rev-vdW-DF2//r²SCAN+rVV10 predicts that the reaction AlMe2(OiPr) → AlC4H10O* + CH3* (AlMe2(OiPr) = isopropoxodimethylaluminium) on amorphous SiO2 with 4.1 OH/nm² (surface cell area 1.45 nm²) (remark: r2SCAN+rVV10 missed its lab check on barriers; one patch of a glass that a learned potential made; the adsorbed and transition states count from slightly different forms of the surface; the slab has a lower form) has a barrier height measured from the adsorbed state of 3.55 eV. HSE06-D3(BJ)//r²SCAN+rVV10 predicts that the reaction SiH2Cl* → SiH2* + Cl* (decomposition of an adsorbed fragment; the group's Cl moves to a surface Si atom that is three or more bonds from its site, and its Si atom bonds to a surface Si atom that is bonded to its site) at two neighbouring rebonded atoms at a step's foot (Si-SiH2Cl and Si-Cl) on 2×1-reconstructed Si(001) with rebonded SB steps and no spectator adsorbates (4.73 nm² supercell) (remark: r2SCAN+rVV10 missed its lab check on barriers; a bare dimer is flat rather than buckled in some state; its electronic state is in doubt; the steps were kept buckled, though a level form with spins is lower in some methods) has a forward activation energy of 1.09 eV and a barrier for the reverse reaction of 1.67 eV.